Ga on Zr's site in monoclinic ZrO2 in P21/c (charge +1, spin 1, about C1 symmetry, nucleus: O with 2 Zr at 2.06 to 2.11 Å and 1 O at 2.32 Å, 3.04 Å from the atom with the most spin) was studied in DD-PBE0 on HSE06 geometries (remark: a lower, rearranged state exists), where its isotropic ¹⁷O HFCC equals -20.4 MHz, its ¹⁷O anisotropic HFCC A_aniso (A∥ = A_iso + 2A_aniso) equals -52.4 MHz, its ¹⁷O NQCC equals -11.9 MHz and its local spin population from Voronoi analysis equals 0.676 electrons.